Simulation summary

evGW0 from r2SCAN run on MgHg2Cd2Te5 [I-4m2] finished: Eg^dir (evGW₀) = 1.25 eV
evGW0 from r2SCAN run on Ti4SnO10 [P-1] finished: Eg^dir (evGW₀) = 3.90 eV
evGW0 from r2SCAN run on ZnGeO3 [Pnma] finished: Eg^dir (evGW₀) = 4.75 eV
evGW0 from r2SCAN run on Bi2GeTe4 [R-3m] finished: Eg^dir (evGW₀) = 1.05 eV; vs experimental value: band gap 0.23 eV